First-principles data

compound  system  method  remark  energy relative to the polar form [meV per 4-atom cell]
SnS-type monolayer SnGeSe₂ with Ge and Se in the upper half and Sn and Se in the lower half  in a form that is relaxed from a start with the two planes slid opposite ways, and the metals close together between the chalcogens, on the polar form's lattice  GGA-PBEsol  not checked against measurements  142.31